PbGeAs<sub>2</sub> in No. 160, in the PbSnAs<sub>2</sub> lattice by PBE+D3(BJ) => average nearest-neighbor distance 2.571 Å, ⟨d⟩ from the Ge site to its 4 NNs 2.575 Å